Al(C2H5)* + H* → Al* + C2H6* on Al/Ir-terminated IrAl(110) / r2SCAN+rVV10//rev-vdW-DF2 (remark: this method puts whole depositions too far uphill) / ΔE_rxn (species adsorbed separately): 0.95 eV
reaction Al(iPr-amd)(CH3)2* → Al(iPr-amd)(CH3)* + CH3* on Al/Ni-terminated NiAl(110), iPr-amd: N,N'-diisopropylacetamidinate / optB88-vdW//rev-vdW-DF2 (remark: this method puts whole depositions too far uphill) / ΔE_rxn (species adsorbed separately): -0.21 eV
reaction Mo(N(CH3)2)4* → Mo(N(CH3)2)3* + N(CH3)2* on Mo(321) / RPBE//rev-vdW-DF2 (remark: this method puts whole depositions too far uphill) / ΔE_rxn (species adsorbed separately): -2.38 eV
CH3I* → CH3* + I* on W(110) / RPBE//rev-vdW-DF2 (remark: not checked against measurements) / ΔE_rxn (species adsorbed separately): -1.90 eV
CHNH_ads → CNH_ads + H_ads step on the Ru/Si-terminated surface of CsCl-type RuSi(110) / RPBE//rev-vdW-DF2 (remark: not checked against measurements) / ΔE_rxn (species adsorbed separately): 0.03 eV
NH2/OH/NH-terminated amorphous Si2N2O (1.7, 3.4 and 3.4 groups/nm², respectively), reaction N-H* + PH2(tBu) → N-PH2* + isobutane (PH2(tBu) = (tert-butyl)phosphine), 1.18 nm² periodic slab model / r2SCAN+rVV10 (remark: not checked against measurements; its edge-sharing tetrahedra may be unusually reactive; one patch of a glass that a learned potential made; the slab has a lower form) / E(adsorbed products) − E(separated reactants): -0.40 eV / ΔE_rxn (separated reactants → separated products): -0.14 eV / ΔE, separated reactants → separated products, annealed surface: -0.27 eV / byproduct desorption energy, E_des: 0.27 eV
Cl atom transfer from adsorbed AlH(CH3)2Cl to the Al-terminated Al3Ta(110) surface, leaving AlH(CH3)2* / r2SCAN+rVV10//rev-vdW-DF2 (remark: this method puts whole depositions too far uphill) / ΔE_rxn (species adsorbed separately): -0.30 eV
bare ruthenium(0001), reaction HfCp(NMe2)3 → C11H22HfN3* + H* (by C-H scission; HfCp(NMe2)3 = (cyclopentadienyl)tris(dimethylamido)hafnium) at a full inhibitor layer of methanesulfonic acid (bound by MeSO3H → CH3SO3* + ½ H2; 5.7 per nm²), 1.57 nm² periodic slab model / r2SCAN+rVV10 (remark: not checked against measurements; a product has no bond to the surface, and might desorb; includes a rearrangement of the surface; the inhibitors move aside, over an unknown barrier) / E(adsorbed products) − E(separated reactants): -0.33 eV